DFT results

1. β-Ga$_2$O$_3$ (space group C2/m), defect pair of Li substituting for Ga and Be substituting for Ga, energetically preferred configuration in each charge state: r²SCAN (remark: the supercell may bias an open shell's anisotropy; not checked against measurements) algebraically smallest eigenvalue of P$_{ij}$, the elastic dipole tensor, in the 0 charge state (positive if the crystal expands) -15.8 eV, P$_2$ (q = 0), elastic dipole tensor eigenvalue with P$_1$ ≤ P$_2$ ≤ P$_3$ (positive for expansion) -2.3 eV, maximum eigenvalue of the elastic dipole tensor P$_{ij}$ for q = 0 (positive = expansive) 7.9 eV
2. Si, defect pair of S on a lattice site and C on a lattice site, total magnetic moment 1 μB for q = +1 and 0 μB for q = 0: HSE (remark: such values missed their lab check) ΔE$_{rel}$ at q = +1, initial geometry q = 0 0.11 eV, Huang-Rhys parameter for charge state +1, from the relaxed geometry of charge state 0 3.1, effective phonon energy ħΩ in charge state +1, along the +1/0 configuration coordinate 36 meV, ΔE$_{rel}$ at q = 0, initial geometry q = +1 0.11 eV, Huang-Rhys parameter for charge state 0, from the relaxed geometry of charge state +1 3.0, effective phonon energy ħΩ in charge state 0, along the +1/0 configuration coordinate 38 meV
3. bare tetragonal SrTiO3(001), TiO2-ended, ordered monolayer of the thiol C12H26S (R-SH → RS* + H*, R = dodecyl, H* on a surface anion), 4.95 molecules/nm², 3 per cell: rev-vdW-DF2 (remark: this kind of calculation missed its lab check; protons moved, so the layer isn't quite the equation's product) ML thickness (top atom of uncoated substrate to top atom of film, leaving out H) 15.5 Å
4. Re_2 cluster on a 1T-HfS$_2$ monolayer, minimum-energy configuration found, non-reacted with the surface: r²SCAN+rVV10 (remark: this method missed its lab check; rests on an intact structure that is metastable against reacting with the surface) binding energy per atom relative to isolated adatoms (positive = bound) -0.16 eV, energy to remove one atom from the cluster as an isolated adatom -0.33 eV, energy per atom relative to the bulk metal 4.28 eV, average energy per atom needed to remove all atoms of the cluster from the surface to vacuum as free atoms 3.68 eV
5. alpha-quartz GeO$_2$, defect pair of an O vacancy and Al substituting for Ge, charge 0, spin 1/2, about C1 symmetry, nucleus: O with 2 Ge at 1.74 Å, 4.43 Å from the atom with the most spin: HSE isotropic hyperfine interaction with the oxygen-17 nucleus -7.62 MHz, anisotropic ¹⁷O hyperfine coupling constant b (A∥ = a + 2b) -1.03 MHz, ¹⁷O quadrupole coupling constant -7.64 MHz, quadrupole asymmetry parameter 0.56, local spin population from Voronoi analysis 0.006 electrons, s-orbital spin population in the atom's PAW sphere 0.001 electrons
6. initially bare W(110) after adding 14.2 O per nm², one impact of a neutral 15 eV Ar atom, incident along the normal, aimed at a point 0.1 Å from the middle of the widest gap between the top atoms, on a line that passes 1.47 Å from O 1.2 Å above the top and 1.59 Å from O 1.2 Å above the top, slab at 0 K: r²SCAN molecular dynamics (remark: not checked against measurements; one trajectory, not a mean) number of unhealed bond breaks in the slab 0.00
7. α-cristobalite SiO$_2$(101) with a single-silanol density of 4.9 nm⁻², reaction O-AlMe2* + H2 → O-AlHMe* + CH4 (co-reactant's ligand exchange; following O-H* + AlMe3 → O-AlMe2* + CH4; the grafted Al is bonded to one O and one OH of the surface), calculated in a cell of 1.63 square nanometers: r²SCAN+rVV10 (remark: this method missed its lab check on barriers) barrier height ΔE‡ referenced to the adsorbed reactant state 1.65 eV, energy of the transition state with respect to the infinitely separated reactants 1.60 eV, reverse barrier from the adsorbed products 1.26 eV
8. amorphous indium gallium oxide with an atomic In:Ga ratio of 2:1, In atom (bonded to 5 O; 3.85 Å from the defect) at an O vacancy (charge +2; the missing O was bonded to 1 In and 2 Ga; nearest metals Ga at 2.6 Å, In at 2.7 Å, In at 2.9 Å, Ga at 2.9 Å and Ga at 3.5 Å): r²SCAN (remark: not checked against measurements; a learned potential made the glass; includes a lasting rearrangement of the glass; without the cell's charged background, about 0.2 eV higher per unit of positive charge; with the core hole its sign may differ) initial-state In 1s binding energy relative to the average for indium in the defect-free film -0.20 eV, In 1s binding energy shift in the initial-state approximation, relative to the same atom without the defect -0.37 eV
9. hydroxylated α-Al$_2$O$_3$(0001) surface with 15.3 nm⁻² of bridging OH, reaction O-H* + O-Zn(OH)* → (O)2Zn* + H2O (condensation; following O-H* + ZnMe2 → O-ZnMe* + CH4 and then O-ZnMe* + H2O → O-Zn(OH)* + CH4; the grafted Zn is bonded to one O and two OH of the surface), calculated in a cell of 1.37 square nanometers: r²SCAN+rVV10 E$_{HOMO}$ − E$_{vac}$ of the slab after the reaction step with any gaseous product removed -5.60 eV, slab ε$_{LUMO}$ referenced to the vacuum level (after the step, any evolved gas removed) -3.06 eV, Δμ$_⊥$ per cell after the step vs. the surface before it (positive outward, any gas product removed) 0.56 e Å
10. hexagonal BeO (space group P6$_3$mc), wurtzite phase, under uniaxial tensile stress in the [2$\bar{1}$$\bar{1}$0] direction: GGA-PBEsol (remark: the same calculation in r2SCAN missed its lab check; in r2SCAN an instability sets in before the peak) ideal tensile strength (first maximum of the true stress) 44.1 GPa
11. amorphous indium gallium zinc oxide with an atomic ratio of In:Ga:Zn = 1:4:1, In atom (bonded to 5 O; 2.97 Å from the defect) at interstitial H (charge -1; as a hydroxyl; nearest metals Ga at 2.4 Å, Ga at 2.7 Å, In at 2.8 Å, In at 3.0 Å and Ga at 3.1 Å): LAK on r²SCAN geometries (remark: such values missed their lab check, which had only other elements; a learned potential made the glass; metals trap two of the electrons, and in HSE06 such forms are almost never as stable as charge +1; the sign means little, as η is near 1) nuclear quadrupole interaction constant C_Q(¹¹⁵In) 138 MHz
12. the aqueous cleavage of the Si-N bond of Si(NHSiH3)(NH2)2-NH2 (a cluster model of silicon nitride) by HF2⁻ with NH4⁺, 3 further explicit waters, etchant at 1 mol/L, its parts already together, associative path: ωB97M-V/SMD//B3LYP-D4 (remark: this method missed its lab check; the change with temperature is unreliable; ωB97M-V's Si-N barriers are far below those from measured etch rates) ΔG‡ at 80 °C (maximum rise in G from the reactants or any prior minimum) 30.6 kJ mol⁻¹, log10 of the per-bond transition state theory rate in s⁻¹ at 80 °C with 1 M preformed etchant complex 8.3